Relaxed structures from a DFT study of these cases:
- tricarbonyl(trimethylenemethane)ruthenium adsorbed on a full inhibitor layer of acetone (bound by acetone → C3H5O* + ½ H2; 3.4 per nm²) on bare TiN(100)
- the reaction Ru(tmm)(CO)3 → Ru(tmm)(CO)2* + CO* (Ru(tmm)(CO)3 = tricarbonyl(trimethylenemethane)ruthenium) at a full inhibitor layer of acetone (bound by acetone → C3H5O* + ½ H2; 3.4 per nm²) on bare TiN(100)
- the reaction [C3H5O]* + Ru(tmm)(CO)3 → [C3H5O]Ru(tmm)(CO)2* + CO (Ru(tmm)(CO)3 = tricarbonyl(trimethylenemethane)ruthenium) at a full inhibitor layer of acetone (bound by acetone → C3H5O* + ½ H2; 3.4 per nm²) on bare TiN(100)
- tricarbonyl(trimethylenemethane)ruthenium adsorbed on a full inhibitor layer of acetone (bound by acetone → C3H5O* + ½ H2; 3.4 per nm²), less one molecule per cell, on bare TiN(100)
- the reaction [C3H5O]* + Ru(tmm)(CO)3 → [C3H5O]Ru(tmm)(CO)2* + CO (Ru(tmm)(CO)3 = tricarbonyl(trimethylenemethane)ruthenium) at a full inhibitor layer of acetone (bound by acetone → C3H5O* + ½ H2; 3.4 per nm²), less one molecule per cell, on bare TiN(100)

They can include metastable forms and reference structures, such as a clean host or a free molecule. Learned potentials proposed many of the starting structures, and made any amorphous part.

A slab (C22H31N80O8RuTi80), relaxed in r2SCAN+rVV10 with the first 80 atoms held:
222
Lattice="13.3585 0 0 0 13.3585 0 0 0 27.5" pbc="T T F"
N 0 0 6
N 6.679 0 6
Ti 4.676 0.668 6
Ti 11.355 0.668 6
N 2.672 1.336 6
N 9.351 1.336 6
Ti 0.668 2.004 6
Ti 7.347 2.004 6
N 5.343 2.672 6
N 12.023 2.672 6
Ti 3.34 3.34 6
Ti 10.019 3.34 6
N 1.336 4.008 6
N 8.015 4.008 6
Ti 6.011 4.676 6
Ti 12.691 4.676 6
N 4.008 5.343 6
N 10.687 5.343 6
Ti 2.004 6.011 6
Ti 8.683 6.011 6
N 0 6.679 6
N 6.679 6.679 6
Ti 4.676 7.347 6
Ti 11.355 7.347 6
N 2.672 8.015 6
N 9.351 8.015 6
Ti 0.668 8.683 6
Ti 7.347 8.683 6
N 5.343 9.351 6
N 12.023 9.351 6
Ti 3.34 10.019 6
Ti 10.019 10.019 6
N 1.336 10.687 6
N 8.015 10.687 6
Ti 6.011 11.355 6
Ti 12.691 11.355 6
N 4.008 12.023 6
N 10.687 12.023 6
Ti 2.004 12.691 6
Ti 8.683 12.691 6
Ti 0 0 8.112
Ti 6.679 0 8.112
N 4.676 0.668 8.112
N 11.355 0.668 8.112
Ti 2.672 1.336 8.112
Ti 9.351 1.336 8.112
N 0.668 2.004 8.112
N 7.347 2.004 8.112
Ti 5.343 2.672 8.112
Ti 12.023 2.672 8.112
N 3.34 3.34 8.112
N 10.019 3.34 8.112
Ti 1.336 4.008 8.112
Ti 8.015 4.008 8.112
N 6.011 4.676 8.112
N 12.691 4.676 8.112
Ti 4.008 5.343 8.112
Ti 10.687 5.343 8.112
N 2.004 6.011 8.112
N 8.683 6.011 8.112
Ti 0 6.679 8.112
Ti 6.679 6.679 8.112
N 4.676 7.347 8.112
N 11.355 7.347 8.112
Ti 2.672 8.015 8.112
Ti 9.351 8.015 8.112
N 0.668 8.683 8.112
N 7.347 8.683 8.112
Ti 5.343 9.351 8.112
Ti 12.023 9.351 8.112
N 3.34 10.019 8.112
N 10.019 10.019 8.112
Ti 1.336 10.687 8.112
Ti 8.015 10.687 8.112
N 6.011 11.355 8.112
N 12.691 11.355 8.112
Ti 4.008 12.023 8.112
Ti 10.687 12.023 8.112
N 2.004 12.691 8.112
N 8.683 12.691 8.112
N 6.685 0.007 10.228
Ti 4.645 0.666 10.203
Ti 0.672 1.986 10.225
Ti 7.377 2.027 10.217
N 5.345 2.67 10.227
Ti 3.335 3.346 10.225
Ti 10.02 3.319 10.233
N 1.332 4.011 10.236
Ti 6.012 4.675 10.229
Ti 12.678 4.656 10.222
N 4.006 5.34 10.249
N 10.687 5.346 10.239
Ti 2.014 6.033 10.222
Ti 8.676 5.977 10.216
N 6.675 6.684 10.236
N 13.355 6.679 10.244
Ti 4.65 7.336 10.218
Ti 11.362 7.385 10.229
N 9.348 8.007 10.246
Ti 0.676 8.693 10.241
Ti 7.357 8.708 10.209
N 5.339 9.349 10.229
Ti 3.329 10.025 10.23
Ti 10.017 10.026 10.237
N 1.335 10.695 10.249
Ti 6.021 11.351 10.21
Ti 2.005 12.7 10.239
Ti 8.705 12.67 10.23
Ti 11.356 0.671 10.251
N 2.669 1.34 10.267
N 9.354 1.325 10.258
N 12.026 2.665 10.273
N 8.016 4.006 10.27
N 2.669 8.023 10.268
N 12.022 9.357 10.272
N 8.011 10.691 10.254
Ti 12.684 11.334 10.268
N 4.01 12.021 10.25
N 10.696 12.02 10.268
N 13.355 13.351 10.263
Ti 5.341 2.68 12.21
Ti 1.335 4.003 12.213
Ti 10.68 5.337 12.223
Ti 0.001 6.678 12.249
Ti 6.681 6.662 12.215
Ti 9.329 8.015 12.238
Ti 5.337 9.355 12.211
Ti 6.694 13.346 12.195
Ti 0.011 0.007 12.348
N 4.707 0.684 12.261
N 11.337 0.651 12.334
Ti 9.359 1.358 12.345
N 0.699 2.014 12.308
N 7.32 1.988 12.295
N 10.038 3.346 12.329
N 3.337 3.35 12.339
N 12.689 4.687 12.348
Ti 4.008 5.36 12.336
N 1.981 6.002 12.307
N 4.699 7.353 12.304
N 0.687 8.675 12.348
N 7.327 8.667 12.312
N 3.36 10.025 12.342
N 9.951 9.994 12.264
Ti 1.369 10.683 12.291
N 6.005 11.364 12.319
N 12.731 11.375 12.319
Ti 4.031 12.052 12.32
N 2.011 12.693 12.329
N 6.006 4.678 12.378
N 8.677 6.017 12.356
N 11.329 7.341 12.354
Ti 2.669 8.013 12.438
Ti 10.65 12.007 12.365
N 8.674 12.692 12.352
Ti 2.689 1.342 12.453
Ti 12.024 2.678 12.46
Ti 7.986 4.007 12.456
Ti 12.017 9.329 12.487
Ti 7.985 10.679 12.524
O 3.043 1.161 14.381
O 12.251 2.482 14.374
O 8.109 3.767 14.398
H 12.283 6.788 14.404
O 2.87 7.772 14.405
C 11.463 10.273 14.37
O 7.935 10.63 14.384
O 10.868 11.355 14.413
H 8.099 1.106 14.524
H 7.942 7.994 14.613
O 1.499 10.661 14.552
H 3.135 11.886 14.648
H 12.208 13.185 14.577
H 2.624 5.139 14.654
C 9.001 1.615 14.843
H 5.509 1.988 14.815
C 3.609 5.557 14.816
C 4.051 12.431 14.828
C 13.12 0.337 14.863
C 4.01 0.441 14.884
C 3.747 6.928 14.875
H 0.718 7.07 14.875
H 5.333 8.378 14.902
C 13.114 1.705 14.979
C 8.978 2.984 14.986
H 1.363 3.093 15.148
C 13.018 7.215 15.083
C 0.624 10.151 15.141
H 10.563 4.397 15.209
H 4.334 4.938 15.33
H 4.864 11.905 15.314
H 9.719 1.039 15.412
H 0.488 13.136 15.438
C 5.116 1.235 15.512
C 4.953 7.55 15.507
C 8.221 8.571 15.486
C 8.215 9.916 15.469
H 5.753 6.833 15.686
C 0.756 2.454 15.8
C 9.972 3.715 15.831
Ru 12.525 9.292 15.849
H 5.94 0.613 15.859
H 10.511 7.258 15.881
H 1.424 1.798 16.351
H 4.712 1.796 16.359
H 10.652 3.048 16.353
H 8.434 8.04 16.402
H 9.29 11.469 16.44
H 0.218 3.115 16.483
H 9.423 4.332 16.546
C 12.599 7.278 16.458
H 4.658 7.984 16.467
C 11.217 7.618 16.618
C 8.495 10.758 16.672
H 7.603 11.337 16.931
C 11.995 10.625 17.085
H 1.223 7.739 17.18
C 0.162 7.84 17.37
H 8.786 10.154 17.53
H 10.826 7.774 17.618
O 11.709 11.431 17.849
H 13.216 8.034 18.391

A slab (C22H31N80O8RuTi80), relaxed in r2SCAN+rVV10 with the first 80 atoms held:
222
Lattice="13.3585 0 0 0 13.3585 0 0 0 27.5" pbc="T T F"
N 0 0 6
N 6.679 0 6
Ti 4.676 0.668 6
Ti 11.355 0.668 6
N 2.672 1.336 6
N 9.351 1.336 6
Ti 0.668 2.004 6
Ti 7.347 2.004 6
N 5.343 2.672 6
N 12.023 2.672 6
Ti 3.34 3.34 6
Ti 10.019 3.34 6
N 1.336 4.008 6
N 8.015 4.008 6
Ti 6.011 4.676 6
Ti 12.691 4.676 6
N 4.008 5.343 6
N 10.687 5.343 6
Ti 2.004 6.011 6
Ti 8.683 6.011 6
N 0 6.679 6
N 6.679 6.679 6
Ti 4.676 7.347 6
Ti 11.355 7.347 6
N 2.672 8.015 6
N 9.351 8.015 6
Ti 0.668 8.683 6
Ti 7.347 8.683 6
N 5.343 9.351 6
N 12.023 9.351 6
Ti 3.34 10.019 6
Ti 10.019 10.019 6
N 1.336 10.687 6
N 8.015 10.687 6
Ti 6.011 11.355 6
Ti 12.691 11.355 6
N 4.008 12.023 6
N 10.687 12.023 6
Ti 2.004 12.691 6
Ti 8.683 12.691 6
Ti 0 0 8.112
Ti 6.679 0 8.112
N 4.676 0.668 8.112
N 11.355 0.668 8.112
Ti 2.672 1.336 8.112
Ti 9.351 1.336 8.112
N 0.668 2.004 8.112
N 7.347 2.004 8.112
Ti 5.343 2.672 8.112
Ti 12.023 2.672 8.112
N 3.34 3.34 8.112
N 10.019 3.34 8.112
Ti 1.336 4.008 8.112
Ti 8.015 4.008 8.112
N 6.011 4.676 8.112
N 12.691 4.676 8.112
Ti 4.008 5.343 8.112
Ti 10.687 5.343 8.112
N 2.004 6.011 8.112
N 8.683 6.011 8.112
Ti 0 6.679 8.112
Ti 6.679 6.679 8.112
N 4.676 7.347 8.112
N 11.355 7.347 8.112
Ti 2.672 8.015 8.112
Ti 9.351 8.015 8.112
N 0.668 8.683 8.112
N 7.347 8.683 8.112
Ti 5.343 9.351 8.112
Ti 12.023 9.351 8.112
N 3.34 10.019 8.112
N 10.019 10.019 8.112
Ti 1.336 10.687 8.112
Ti 8.015 10.687 8.112
N 6.011 11.355 8.112
N 12.691 11.355 8.112
Ti 4.008 12.023 8.112
Ti 10.687 12.023 8.112
N 2.004 12.691 8.112
N 8.683 12.691 8.112
N 6.679 0.006 10.231
Ti 4.648 0.66 10.203
Ti 11.356 0.693 10.228
Ti 0.668 1.973 10.226
Ti 7.37 2.022 10.215
N 5.344 2.672 10.225
Ti 3.337 3.35 10.217
Ti 10.014 3.329 10.235
N 1.332 4.006 10.235
Ti 6.023 4.677 10.223
Ti 12.687 4.677 10.236
N 4.007 5.342 10.243
N 10.685 5.343 10.247
Ti 1.996 6.036 10.236
Ti 8.684 6.008 10.228
N 6.674 6.686 10.236
N 13.352 6.676 10.225
Ti 4.644 7.339 10.231
Ti 11.359 7.35 10.248
Ti 0.685 8.653 10.248
Ti 7.366 8.695 10.216
N 5.337 9.348 10.239
Ti 3.324 10.028 10.246
Ti 9.989 10.007 10.219
N 1.334 10.686 10.249
Ti 6.021 11.348 10.226
Ti 12.706 11.369 10.241
N 10.691 12.022 10.237
Ti 2.011 12.703 10.239
Ti 8.688 12.688 10.228
N 2.67 1.34 10.264
N 9.352 1.333 10.253
N 12.025 2.673 10.268
N 8.018 4.013 10.269
N 2.671 8.021 10.277
N 9.353 8.009 10.252
N 12.027 9.354 10.25
N 8.011 10.692 10.265
N 4.011 12.018 10.254
N 13.356 13.355 10.256
Ti 5.34 2.679 12.204
Ti 1.346 3.992 12.21
Ti 10.667 5.344 12.238
Ti 6.687 6.67 12.216
Ti 12.035 9.347 12.238
Ti 5.335 9.355 12.224
Ti 10.671 12.013 12.217
Ti 6.692 13.348 12.206
Ti 0.014 -0.001 12.345
N 4.704 0.689 12.257
N 11.332 0.657 12.304
Ti 9.355 1.359 12.336
N 0.698 2.005 12.315
N 7.32 1.99 12.295
N 3.339 3.348 12.322
N 10.034 3.347 12.332
N 12.676 4.645 12.31
Ti 4.005 5.358 12.322
N 2.012 5.994 12.296
Ti 13.351 6.667 12.335
N 4.692 7.355 12.322
Ti 9.365 8.042 12.349
N 7.32 8.671 12.3
N 10.037 10.028 12.307
Ti 1.335 10.675 12.262
Ti 4.029 12.052 12.324
N 1.999 12.685 12.343
Ti 2.683 1.346 12.438
Ti 12.027 2.669 12.45
N 6.007 4.681 12.374
N 8.675 6.016 12.351
N 11.335 7.359 12.378
Ti 2.663 8.005 12.422
N 0.665 8.685 12.39
N 3.346 10.024 12.38
Ti 7.981 10.692 12.436
N 12.681 11.347 12.383
N 6.014 11.36 12.369
N 8.681 12.694 12.351
Ti 7.982 4.009 12.453
O 3.028 1.251 14.37
O 12.265 2.467 14.382
O 8.09 3.774 14.399
C 13.346 5.931 14.384
O 8.134 10.445 14.404
H 8.091 1.116 14.55
O 2.821 7.652 14.52
H 2.002 10.457 14.458
H 12.049 13.183 14.476
H 3.167 12.015 14.64
H 2.603 5.011 14.724
H 8.064 7.807 14.695
C 12.975 0.256 14.833
H 5.519 2.096 14.818
C 3.597 5.425 14.814
H 5.345 8.255 14.815
C 9.027 8.288 14.82
C 4.08 12.562 14.844
C 4.005 0.567 14.899
C 8.994 1.631 14.855
C 3.768 6.781 14.864
C 9.076 9.666 14.855
H 10.475 11.29 14.863
C 13.043 1.622 14.999
C 8.969 3.002 14.985
H 10.532 4.44 15.175
H 4.375 4.783 15.21
H 0.329 10.75 15.226
O 13.339 5.249 15.299
H 5.87 6.614 15.302
H 9.805 7.73 15.326
C 1.35 10.409 15.331
H 9.717 1.069 15.432
H 1.344 2.915 15.357
C 5.065 7.351 15.361
C 10.26 10.382 15.437
H 4.881 12.049 15.359
H 0.265 12.993 15.436
C 5.076 1.395 15.541
H 11.143 9.749 15.501
C 9.969 3.746 15.809
H 3.971 10.026 15.802
C 0.685 2.247 15.916
H 5.876 0.793 15.97
H 4.628 2.013 16.323
H 10.674 3.093 16.314
C 13.246 7.916 16.288
Ru 1.667 8.467 16.334
H 1.295 1.504 16.425
H 4.947 7.637 16.409
H 10.003 10.71 16.449
H 9.425 4.353 16.538
O 12.112 7.742 16.452
H 0.151 2.86 16.645
C 2.009 10.48 16.602
C 3.329 9.956 16.67
C 2.188 7.136 17.569
H 3.818 9.893 17.634
C 1.165 10.066 17.697
H 0.12 10.356 17.684
O 2.484 6.373 18.377
H 1.608 9.975 18.681

A slab (C21H31N80O7RuTi80), relaxed in r2SCAN+rVV10 with the first 80 atoms held:
220
Lattice="13.3585 0 0 0 13.3585 0 0 0 27.5" pbc="T T F"
N 0 0 6
N 6.679 0 6
Ti 4.676 0.668 6
Ti 11.355 0.668 6
N 2.672 1.336 6
N 9.351 1.336 6
Ti 0.668 2.004 6
Ti 7.347 2.004 6
N 5.343 2.672 6
N 12.023 2.672 6
Ti 3.34 3.34 6
Ti 10.019 3.34 6
N 1.336 4.008 6
N 8.015 4.008 6
Ti 6.011 4.676 6
Ti 12.691 4.676 6
N 4.008 5.343 6
N 10.687 5.343 6
Ti 2.004 6.011 6
Ti 8.683 6.011 6
N 0 6.679 6
N 6.679 6.679 6
Ti 4.676 7.347 6
Ti 11.355 7.347 6
N 2.672 8.015 6
N 9.351 8.015 6
Ti 0.668 8.683 6
Ti 7.347 8.683 6
N 5.343 9.351 6
N 12.023 9.351 6
Ti 3.34 10.019 6
Ti 10.019 10.019 6
N 1.336 10.687 6
N 8.015 10.687 6
Ti 6.011 11.355 6
Ti 12.691 11.355 6
N 4.008 12.023 6
N 10.687 12.023 6
Ti 2.004 12.691 6
Ti 8.683 12.691 6
Ti 0 0 8.112
Ti 6.679 0 8.112
N 4.676 0.668 8.112
N 11.355 0.668 8.112
Ti 2.672 1.336 8.112
Ti 9.351 1.336 8.112
N 0.668 2.004 8.112
N 7.347 2.004 8.112
Ti 5.343 2.672 8.112
Ti 12.023 2.672 8.112
N 3.34 3.34 8.112
N 10.019 3.34 8.112
Ti 1.336 4.008 8.112
Ti 8.015 4.008 8.112
N 6.011 4.676 8.112
N 12.691 4.676 8.112
Ti 4.008 5.343 8.112
Ti 10.687 5.343 8.112
N 2.004 6.011 8.112
N 8.683 6.011 8.112
Ti 0 6.679 8.112
Ti 6.679 6.679 8.112
N 4.676 7.347 8.112
N 11.355 7.347 8.112
Ti 2.672 8.015 8.112
Ti 9.351 8.015 8.112
N 0.668 8.683 8.112
N 7.347 8.683 8.112
Ti 5.343 9.351 8.112
Ti 12.023 9.351 8.112
N 3.34 10.019 8.112
N 10.019 10.019 8.112
Ti 1.336 10.687 8.112
Ti 8.015 10.687 8.112
N 6.011 11.355 8.112
N 12.691 11.355 8.112
Ti 4.008 12.023 8.112
Ti 10.687 12.023 8.112
N 2.004 12.691 8.112
N 8.683 12.691 8.112
N 6.679 0.004 10.233
Ti 4.649 0.658 10.209
Ti 11.357 0.697 10.228
Ti 0.671 1.974 10.229
Ti 7.37 2.021 10.215
N 5.344 2.67 10.228
Ti 3.336 3.347 10.223
Ti 10.012 3.328 10.234
N 1.333 4.007 10.237
Ti 6.018 4.675 10.226
Ti 12.683 4.661 10.219
N 4.007 5.34 10.244
N 10.685 5.341 10.239
Ti 2.01 6.031 10.232
Ti 8.683 6.004 10.227
N 6.675 6.685 10.234
N 13.352 6.673 10.245
Ti 4.645 7.34 10.226
Ti 11.344 7.355 10.225
N 9.348 8.008 10.246
Ti 0.69 8.663 10.24
Ti 7.368 8.697 10.218
N 5.34 9.349 10.238
N 12.025 9.356 10.239
Ti 3.328 10.029 10.242
Ti 9.989 10.009 10.217
N 1.335 10.688 10.247
Ti 6.021 11.349 10.231
Ti 12.703 11.373 10.237
N 10.691 12.026 10.237
Ti 2.012 12.702 10.24
Ti 8.687 12.686 10.229
N 2.671 1.34 10.267
N 9.351 1.332 10.254
N 12.026 2.673 10.27
N 8.016 4.012 10.268
N 2.672 8.021 10.271
N 8.011 10.692 10.268
N 4.01 12.018 10.254
N 13.357 13.357 10.258
Ti 5.341 2.679 12.208
Ti 1.336 4.004 12.214
Ti 10.677 5.343 12.227
Ti 6.688 6.67 12.212
Ti 12.032 9.349 12.22
Ti 5.339 9.359 12.223
Ti 10.675 12.017 12.215
Ti 6.692 13.344 12.208
Ti 0.013 0.003 12.342
N 4.706 0.681 12.271
N 11.335 0.658 12.309
Ti 9.355 1.359 12.334
N 0.696 2.01 12.317
N 7.321 1.989 12.296
N 3.338 3.348 12.336
N 10.036 3.35 12.329
N 12.685 4.674 12.325
Ti 4.014 5.354 12.319
N 1.984 6 12.33
N 8.678 6.014 12.347
Ti 13.34 6.676 12.281
N 4.697 7.354 12.307
Ti 9.36 8.033 12.333
N 7.323 8.672 12.304
N 10.041 10.025 12.305
Ti 1.33 10.673 12.251
Ti 4.021 12.041 12.337
N 1.994 12.683 12.34
Ti 2.684 1.347 12.433
Ti 12.024 2.676 12.448
Ti 7.984 4.013 12.449
N 6.008 4.68 12.376
N 11.343 7.355 12.35
Ti 2.674 8.006 12.402
N 0.66 8.679 12.382
N 3.341 10.024 12.375
Ti 7.995 10.686 12.442
N 12.681 11.347 12.383
N 6.016 11.358 12.38
N 8.683 12.694 12.355
O 3.025 1.2 14.392
O 12.238 2.474 14.379
O 8.097 3.782 14.4
O 8.206 10.425 14.421
H 8.099 1.12 14.536
O 2.998 7.722 14.509
H 12.1 13.192 14.52
O 12.925 6.48 14.638
H 2.692 5.092 14.708
H 8.018 7.774 14.658
H 1.776 10.477 14.676
H 2.922 11.957 14.684
H 5.514 1.91 14.811
C 3.701 5.469 14.809
C 8.992 8.218 14.808
H 5.521 8.251 14.796
C 3.894 12.409 14.821
C 13.019 0.295 14.863
C 3.952 0.424 14.868
C 8.996 1.636 14.855
C 3.912 6.819 14.858
C 9.102 9.591 14.864
H 10.665 11.069 14.871
C 13.057 1.664 14.992
C 8.969 3.006 14.988
H 13.34 10.31 15.109
H 1.324 3.02 15.232
H 10.552 4.423 15.192
H 4.453 4.801 15.21
C 0.294 7.117 15.296
H 9.743 7.612 15.302
H 4.666 11.833 15.316
H 9.718 1.072 15.432
H 5.993 6.626 15.39
C 5.201 7.378 15.374
C 1.017 10.145 15.383
C 5.127 1.13 15.478
C 10.324 10.22 15.471
H 0.337 13.05 15.455
H 11.135 9.5 15.592
H 5.936 0.45 15.744
C 9.966 3.746 15.824
C 0.706 2.361 15.851
Ru 1.559 8.13 16.165
H 10.651 3.085 16.347
H 4.791 1.645 16.383
H 1.36 1.672 16.378
H 5.042 7.724 16.4
H 3.515 10.178 16.378
H 9.415 4.364 16.537
H 10.062 10.617 16.456
H 0.169 2.995 16.562
C 1.383 10.106 16.765
C 2.747 9.831 17.058
C 2.095 6.771 17.362
H 12.748 9.449 17.352
C 0.446 9.358 17.571
O 2.36 5.972 18.145
H 3.039 9.679 18.089
H 0.689 9.183 18.612
